According to ωB97M-V//ωB97X-D3(BJ), gaseous PtMe(cod) (name: (1,5-cyclooctadiene)(methyl)platinum) has a Pt 5d contribution to the orbital occupied by the extra electron in the rearranged anion of 47 %, a Pt 6s contribution to the orbital occupied by the extra electron in the rearranged anion of 36 %, a C 2p contribution to the orbital occupied by the extra electron in the rearranged anion of 15 % and a r_rms of the excess-electron orbital (rearranged anion) of 1.7 angstrom.